Computed values

Formula	Symmetry	Functional	Lowest optical phonon at the zone centre (negative if imaginary) [cm⁻¹]
TiSHBr	#160	SevenNet-l3i5+D3(BJ) (machine-learned potential)	127.4